Calculated properties

[r2SCAN+U+rVV10] cobalt(II) fluorosulfate [#147], at 300 K: median speed (heat carriers along the best direction) = 2.0 km/s, median lifetime (heat carriers along the best direction) = 4.3 ps
[r2SCAN+rVV10] PSe [#12], at 600 K: median speed (heat carriers along the worst direction) = 0.88 km/s, median lifetime (heat carriers along the worst direction) = 7.2 ps
[r2SCAN+rVV10] 1T-platinum(IV) sulfide, at 600 K: median speed (heat carriers along the worst direction) = 1.0 km/s, median lifetime (heat carriers along the worst direction) = 47 ps
[r2SCAN+rVV10] InGeAsS [#156], at 300 K: median speed (heat carriers along the best direction) = 1.8 km/s, median lifetime (heat carriers along the best direction) = 32 ps